compound & symmetry & method & result \\
\hline
intermetallic Zr2Cu5Al & Pbam, No. 55 & r²SCAN & ρλ product along the least favorable axis 24.7 ×10⁻¹⁶ Ω m² \\
Ni3RhGa4 & I4/mmm & r²SCAN & ρλ product along the least favorable axis 14.0 ×10⁻¹⁶ Ω m² \\
PdPtAg2 & R3m & r²SCAN & ρλ product along the least favorable axis 16.2 ×10⁻¹⁶ Ω m² \\
cesium rubidium fluoride Cs2Rb3F6 & C2/m, No. 12 & r²SCAN & ρλ product along the least favorable axis 519 ×10⁻¹⁶ Ω m²; degree of transport spin polarisation -100 % \\
intermetallic CaY & P3m1, No. 156 & r²SCAN & ρλ product along the least favorable axis 346 ×10⁻¹⁶ Ω m² \\
cobalt silicide Co3Si & Pmmn, No. 59 & r²SCAN & ρλ product along the least favorable axis 11.4 ×10⁻¹⁶ Ω m²; degree of transport spin polarisation 80 % \\
PdRhTeO6 & P-31c & r²SCAN & ρλ product along the least favorable axis 174 ×10⁻¹⁶ Ω m² \\
intermetallic Zr6MoPd & I4/mmm, No. 139 & r²SCAN & ρλ product along the least favorable axis 16.7 ×10⁻¹⁶ Ω m² \\